{"formula": "hexagonal RbAlPH", "sg": "#186", "xc": "TASK", "orientationally averaged effective hole mass (harmonic average) [m_0]": 0.566}
{"formula": "ZnSiN2", "sg": "I-42d", "xc": "SOGGA", "orientationally averaged effective hole mass (harmonic average) [m_0]": 1.161, "VRH shear modulus G [GPa]": 118.4, "VRH-averaged elastic modulus E [GPa]": 299.9, "elastic constant C11 [GPa]": 315.2, "elastic constant C12 [GPa]": 153.1}
{"formula": "hexagonal sodium silver telluride (NaAgTe)", "sg": "#194", "xc": "WC", "remark": "doubtful: the gap is so narrow that the bands may be inverted", "orientationally averaged effective hole mass (harmonic average) [m_0]": 0.062}
{"formula": "In2Al5Sb4As3", "sg": "R3m", "xc": "AM05", "orientationally averaged effective hole mass (harmonic average) [m_0]": 0.118}
{"formula": "Cs2LiInCl6", "sg": "P-3m1", "xc": "r²SCAN", "orientationally averaged effective hole mass (harmonic average) [m_0]": 1.993}
{"formula": "KInO2", "sg": "P-3m1", "xc": "r²SCAN", "remark": "doubtful", "orientationally averaged effective hole mass (harmonic average) [m_0]": 1.568}
{"formula": "Ca3Li2Zn2P4", "sg": "P-3m1", "xc": "mBEEF", "orientationally averaged effective hole mass (harmonic average) [m_0]": 0.330}
{"formula": "rhombohedral Mg3MnSe2Te2", "sg": "#160", "xc": "rSCAN", "remark": "not the ground state", "orientationally averaged effective hole mass (harmonic average) [m_0]": 0.395, "maximum atom-resolved spin moment [μ_B]": 4.426}
{"formula": "orthorhombic Ga5As4Sb", "sg": "#44", "xc": "v2-sregTM", "orientationally averaged effective hole mass (harmonic average) [m_0]": 0.107}
{"formula": "monoclinic calcium zinc cadmium arsenide (Ca4ZnCdAs4)", "sg": "#8", "xc": "rev-vdW-DF2", "orientationally averaged effective hole mass (harmonic average) [m_0]": 0.243}
{"formula": "tetragonal MgAl2GeN4", "sg": "#121", "xc": "TASK", "remark": "doubtful", "orientationally averaged effective hole mass (harmonic average) [m_0]": 0.774}
{"formula": "K2CdCl2Br2", "sg": "I4/mmm", "xc": "WC", "remark": "doubtful", "orientationally averaged effective hole mass (harmonic average) [m_0]": 1.886}
{"formula": "triclinic ZnCdAl3GaO8", "sg": "#2", "xc": "r²SCAN", "remark": "doubtful", "orientationally averaged effective hole mass (harmonic average) [m_0]": 1.347}
{"formula": "monoclinic PbHgSeTe", "sg": "#8", "xc": "HISS", "orientationally averaged effective hole mass (harmonic average) [m_0]": 0.257}
{"formula": "rhombohedral NaSbSSe", "sg": "#160", "xc": "LMBJ", "orientationally averaged effective hole mass (harmonic average) [m_0]": 0.883}
{"formula": "rhombohedral scandium cadmium bismuth oxide (ScCd2BiO6)", "sg": "#146", "xc": "r2SCAN+D3(BJ)-ATM", "orientationally averaged effective hole mass (harmonic average) [m_0]": 2.641}